- Cu2AlTlSe4 in I-4: PET-OMAD-S (machine-learned potential) isotropic shear modulus μ (Hill approximation) 21.71 GPa, Hill Young's modulus EH 58.30 GPa, second-order elastic constant C11 79.41 GPa, second-order elastic constant C12 52.86 GPa, second-order elastic constant C13 53.32 GPa, second-order elastic constant C33 78.29 GPa
- LaNiZnSi in R3m: PET-OMat-S (machine-learned potential) isotropic shear modulus μ (Hill approximation) 32.51 GPa, Hill Young's modulus EH 86.00 GPa, second-order elastic constant C11 149.6 GPa, second-order elastic constant C12 69.32 GPa, second-order elastic constant C13 55.99 GPa, second-order elastic constant C33 92.99 GPa
- RbKCu2Se2 in P-3m1: optPBE-vdW isotropic shear modulus μ (Hill approximation) 22.10 GPa, Hill Young's modulus EH 54.67 GPa, second-order elastic constant C11 87.10 GPa, second-order elastic constant C12 30.04 GPa, second-order elastic constant C13 13.73 GPa
- Zn3BeN2O in P4/mmm: SevenNet-0 (machine-learned potential) isotropic shear modulus μ (Hill approximation) 35.08 GPa, Hill Young's modulus EH 97.51 GPa, second-order elastic constant C11 240.1 GPa, second-order elastic constant C12 87.69 GPa, second-order elastic constant C13 112.3 GPa, second-order elastic constant C33 225.2 GPa
- MgSc2Ni in P4/mmm: MACE-MPA-0 (machine-learned potential) isotropic shear modulus μ (Hill approximation) 29.81 GPa, Hill Young's modulus EH 76.69 GPa, second-order elastic constant C11 112.1 GPa, second-order elastic constant C12 33.69 GPa, second-order elastic constant C13 47.88 GPa, second-order elastic constant C33 66.48 GPa
- Sc4AlN5 in I4/m: DFT (PBEsol) isotropic shear modulus μ (Hill approximation) 161.0 GPa, Hill Young's modulus EH 387.5 GPa, second-order elastic constant C11 421.7 GPa, second-order elastic constant C12 120.0 GPa, second-order elastic constant C13 116.6 GPa
- LaPdCo4 in Cmmm: MACE-MPA-0 (machine-learned potential) isotropic shear modulus μ (Hill approximation) 46.93 GPa, Hill Young's modulus EH 124.0 GPa, Hill-averaged Poisson ratio 0.321, speed of sound (longitudinal, polycrystalline) 4.571 km/s, transverse sound velocity vt of the polycrystalline aggregate 2.346 km/s, ΘD (elastic) 313.0 K
- CSi7 in Pmm2: DFT (PBEsol) isotropic shear modulus μ (Hill approximation) 68.58 GPa, Hill Young's modulus EH 169.3 GPa, Hill-averaged Poisson ratio 0.234, Vickers hardness (empirical model) 10.36 GPa, speed of sound (longitudinal, polycrystalline) 8.846 km/s, transverse sound velocity vt of the polycrystalline aggregate 5.211 km/s